Simulation summary

- ordered Sr0.75Ca0.25HfO3 (space group Pm), oxygen-site fluorine (F_O), site multiplicity 1, Wyckoff letter b, coordinates 0.07, 0.5, 0.51: r2SCAN with HSE06 band edges (remark: further charges may be stable) (−/+) charge transition level above the VBM 5.83 eV, (−/+) charge transition level below the CBM 0.08 eV